Simulation summary

Sc4RuCu2In (space group R-3m)
functional: DFT-r2SCAN
real part of the dielectric function at 633 nm: 3.9
absorptive part ε2 of the complex permittivity for 633 nm light: 14

YbPtGe (space group Pnma)
functional: DFT-r2SCAN
mean interband ε″ (800–2500 nm): 39

In2H2Te2SO11 (space group C2/c)
functional: r²SCAN+rVV10
nearest-neighbour H–O distance: 0.98 angstrom
nearest-neighbour S–O distance: 1.46 angstrom
nearest-neighbour Te–O distance: 1.85 angstrom
nearest-neighbour In–O distance: 2.10 angstrom

Y4PdTeSe2 (space group P2/m)
functional: r²SCAN+rVV10
mean Bader effective charge QB of Y: 1.70 e
mean Bader effective charge QB of Pd: -2.11 e
mean Bader effective charge QB of Te: -1.52 e
mean Bader effective charge QB of Se: -1.59 e

FeRh5Zn4 (space group P4/mmm)
functional: DFT-r2SCAN
Fe 3d orbital occupancy per atom: 6.4
mean energy of the filled iron 3d states measured from the Fermi level: -3.75 eV
Rh 4d orbital occupancy per atom: 8.6
mean energy of the filled rhodium 4d states measured from the Fermi level: -2.15 eV
Zn 3d orbital occupancy per atom: 10
mean energy of the filled zinc 3d states measured from the Fermi level: -6.76 eV

La3Ce2PuN6 (space group C2/m)
functional: DFT-r2SCAN
nearest-neighbour Pu–N distance: 2.48 angstrom
nearest-neighbour Ce–N distance: 2.50 angstrom
nearest-neighbour La–N distance: 2.64 angstrom

Y4RuZn3 (space group Pmmm)
functional: DFT-r2SCAN
real part of the dielectric function at 633 nm: 4.9
absorptive part ε2 of the complex permittivity for 633 nm light: 17

KMgMnCl6 (space group C2/c)
functional: r²SCAN+U+rVV10
energy above hull (E_hull): 35 meV/atom
ρ_calc: 2.33 g/cm3